{"formula": "Pca2₁ ZrO2 with 9.38% Ti on the cation sites", "case": "zero stress, one Zr29Ti3O64 special quasirandom structure (SQS)", "xc": "DFT-LDA", "remark": "not checked against measurements", "direction-averaged optical permittivity": 5.70}
{"formula": "polar orthorhombic (Pca21) Hf0.5Zr0.5O2 with Mg on 9.38% of the cation sites and compensating vacancies on 4.69% of the O sites", "case": "stress-free, one quasi-random Zr15Hf14Mg3O61 cell", "xc": "DFT-LDA", "remark": "not checked against measurements; the cell is held, and may deform if free", "direction-averaged optical permittivity": 5.10}
{"formula": "monoclinic (P21/c) HfO2 with Gd on 3.12% of the cation sites, Sc on 3.12% of the cation sites and compensating vacancies on 1.56% of the O sites", "case": "stress-free, one quasi-random Hf30GdScO63 cell", "xc": "hybrid DFT (HSE06)", "remark": "not checked against measurements", "direction-averaged optical permittivity": 4.22}
{"formula": "orthorhombic Pca2₁ Hf0.75Zr0.25O2", "case": "zero stress, one Hf24Zr8O64 special quasirandom structure (SQS)", "xc": "DFT-LDA", "remark": "not checked against measurements", "direction-averaged optical permittivity": 5.25}
{"formula": "Zr-doped tetragonal HfO2 (P42/nmc) with 25% of the cation sites substituted", "case": "zero stress, one Hf24Zr8O64 special quasirandom structure (SQS)", "xc": "DFT (PBEsol)", "remark": "not checked against measurements", "direction-averaged optical permittivity": 5.28}
{"formula": "Sc/Mo co-substituted Pca2₁ ZrO2 (Sc on 6.25% of cation sites, Mo on 3.12% of cation sites)", "case": "zero stress, one Zr29Sc2MoO64 special quasirandom structure (SQS)", "xc": "DFT (r2SCAN)", "remark": "not checked against measurements", "direction-averaged optical permittivity": 5.12}
{"formula": "polar orthorhombic (Pca21) HfO2 with Nb on 12.5% of the cation sites and N on 6.25% of the anion sites", "case": "zero stress, one Hf28Nb4O60N4 special quasirandom structure (SQS)", "xc": "DFT (r2SCAN)", "remark": "not checked against measurements", "direction-averaged optical permittivity": 5.16}
{"formula": "tetragonal P42/nmc phase of HfO2 with Si on 3.12% of the cation sublattice and charge-uncompensated vacancies on 3.12% of the O sublattice", "case": "zero stress, one Hf31SiO62 special quasirandom structure (SQS)", "xc": "DFT (r2SCAN)", "remark": "not checked against measurements; the tetragonal cell is distorted, and is tetragonal only on average; the cell is held, and may deform if free; the atoms moved further after the cell was relaxed, which leaves some stress", "direction-averaged optical permittivity": 4.97}
{"formula": "Ce-doped Pca21 ZrO2, 6.25% of cation sites, with (010)-layered dopants occupying adjacent cation planes in sequence", "case": "Zr30Ce2O64 supercell, cell shape and volume relaxed to zero stress", "xc": "r2SCAN+rVV10", "remark": "not checked against measurements", "direction-averaged optical permittivity": 5.19}
{"formula": "t-phase ZrO2 (P42/nmc) with 3.12% Sr (cation-site basis) and 1.56% compensating O vacancies (O-site basis)", "case": "in-plane cell vectors of the polar phase's (001) plane scaled by -2% biaxial strain, own orientation of lowest energy, one special quasi-random Zr31SrO63 cell", "xc": "DFT (r2SCAN)", "remark": "not checked against measurements", "direction-averaged optical permittivity": 5.01}
{"formula": "t-phase ZrO2 (P42/nmc) with 6.25% Al (cation-site basis) and 1.56% compensating O vacancies (O-site basis)", "case": "in-plane cell vectors of the polar phase's (111) plane scaled by +1% biaxial strain, own orientation of lowest energy, one special quasi-random Zr30Al2O63 cell", "xc": "r2SCAN+rVV10", "remark": "not checked against measurements", "direction-averaged optical permittivity": 4.96}
{"formula": "t-phase ZrO2 (P42/nmc) with 12.5% Bi (cation-site basis) and 3.12% compensating O vacancies (O-site basis)", "case": "zero stress, one Zr28Bi4O62 special quasirandom structure (SQS)", "xc": "DFT (r2SCAN)", "remark": "not checked against measurements; the tetragonal cell is distorted, and is tetragonal only on average", "direction-averaged optical permittivity": 5.24}
{"formula": "C-doped tetragonal ZrO2 (P42/nmc) with 6.25% of the cation sites substituted", "case": "zero stress, one Zr30C2O64 special quasirandom structure (SQS)", "xc": "r2SCAN+rVV10", "remark": "not checked against measurements; the tetragonal cell is distorted, and is tetragonal only on average", "direction-averaged optical permittivity": 4.91}
{"formula": "Y/V co-substituted Pca2₁ ZrO2 (Y on 3.12% of cation sites, V on 3.12% of cation sites)", "case": "zero stress, one Zr30YVO64 special quasirandom structure (SQS)", "xc": "r2SCAN+rVV10", "remark": "not checked against measurements", "direction-averaged optical permittivity": 5.12}
{"formula": "monoclinic (P21/c) Hf0.5Zr0.5O2 with Ga on 6.25% of the cation sites, Sc on 6.25% of the cation sites and compensating vacancies on 3.12% of the O sites", "case": "stress-free, one quasi-random Hf14Zr14Ga2Sc2O62 cell", "xc": "hybrid DFT (HSE06)", "remark": "not checked against measurements", "direction-averaged optical permittivity": 4.30}
{"formula": "ZrO2:K (Pca2₁, 6.25% cation-site substitution, 4.69% of O sites vacant for charge balance)", "case": "zero stress, one Zr30K2O61 special quasirandom structure (SQS)", "xc": "r2SCAN+rVV10", "remark": "not checked against measurements; a more distorted form of the stress-free polar phase is lower", "direction-averaged optical permittivity": 4.88}
{"formula": "t-phase Hf0.5Zr0.5O2 (P42/nmc) with 3.12% Be (cation-site basis) and 1.56% compensating O vacancies (O-site basis)", "case": "in-plane cell vectors of the polar phase's (111) plane scaled by -2% biaxial strain, own orientation of lowest energy, one special quasi-random Zr16Hf15BeO63 cell", "xc": "DFT (PBEsol)", "remark": "not checked against measurements; the tetragonal cell is distorted, and is tetragonal only on average", "direction-averaged optical permittivity": 5.21}
{"formula": "tetragonal ZrO2 (P42/nmc)", "case": "epitaxially strained to the (011) plane of the polar phase at -3% biaxial strain, in its own lowest-energy orientation", "xc": "DFT (PBEsol)", "remark": "not checked against measurements", "direction-averaged optical permittivity": 5.53}
{"formula": "dual cation-doped m-Hf0.5Zr0.5O2 (P21/c) with Gd on 12.5% and Ge on 6.25% of cation sites and charge-compensating vacancies on 3.12% of O sites", "case": "zero stress, one Hf13Zr13Gd4Ge2O62 special quasirandom structure (SQS)", "xc": "DFT (PBEsol)", "remark": "not checked against measurements; the cell is held, and may deform if free", "direction-averaged optical permittivity": 4.96}
{"formula": "Si-doped tetragonal ZrO2 (P42/nmc) with 6.25% of the cation sites substituted", "case": "in-plane cell vectors of the polar phase's (111) plane scaled by -2% biaxial strain, own orientation of lowest energy, one special quasi-random Zr30Si2O64 cell", "xc": "DFT (r2SCAN)", "remark": "not checked against measurements; the tetragonal cell is distorted, and is tetragonal only on average", "direction-averaged optical permittivity": 4.93}
{"formula": "monoclinic P21/c ZrO2 co-doped with Ba (6.25%) and W (6.25%) on the cation sublattice", "case": "zero stress, one Zr28Ba2W2O64 special quasirandom structure (SQS)", "xc": "DFT-LDA", "remark": "not checked against measurements", "direction-averaged optical permittivity": 5.42}
{"formula": "tetragonal (P42/nmc) ZrO2 with Cr on 6.25% of the cation sites and compensating vacancies on 1.56% of the O sites", "case": "stress-free, one quasi-random Zr30Cr2O63 cell", "xc": "DFT-LDA", "remark": "not checked against measurements", "direction-averaged optical permittivity": 5.68}
{"formula": "t-phase ZrO2 (P42/nmc) with 6.25% Ag (cation-site basis) and 4.69% compensating O vacancies (O-site basis)", "case": "zero stress, one Zr30Ag2O61 special quasirandom structure (SQS)", "xc": "r2SCAN+rVV10", "remark": "not checked against measurements", "direction-averaged optical permittivity": 5.05}
{"formula": "Pca2₁ HfO2 with 9.38% Si on the cation sites", "case": "zero stress, one Hf29Si3O64 special quasirandom structure (SQS)", "xc": "DFT-LDA", "remark": "not checked against measurements", "direction-averaged optical permittivity": 5.02}